crystal & space group & case & method & remark & result \\
\hline
Mg4Co & I4/m & - & SevenNet-l3i5 (machine-learned potential) & - & lowest Γ-point phonon frequency excluding acoustic modes (imaginary reported as negative) 141.7 cm^-1 \\
Ru2GeAl & P4/mmm & - & DFT-PBEsol & - & lowest Γ-point phonon frequency excluding acoustic modes (imaginary reported as negative) 105.6 cm^-1 \\
PbGe3 & Cmcm & - & DFT-r2SCAN & metallic, and in good metals electrons carry most of the heat; the lattice part leaves out scattering by electrons, so may be too high & lowest Γ-point phonon frequency excluding acoustic modes (imaginary reported as negative) 33.78 cm^-1; orientation-averaged phonon thermal conductivity at 300 K 14.72 W m⁻¹ K⁻¹; mean phonon thermal conductivity κ_ph at 300 K, excluding phonon-isotope scattering 15.18 W m⁻¹ K⁻¹ \\
scheelite HfGeO4 & - & +2.4% biaxial (001) strain at constant perpendicular cell length & DFT-r2SCAN & - & lowest Γ-point phonon frequency excluding acoustic modes (imaginary reported as negative) 131.5 cm^-1; mean clamped-ion dielectric constant 4.415; zero-frequency electronic refractive index (directional average) 2.101; linear birefringence (e-ray index minus o-ray index) -0.075 \\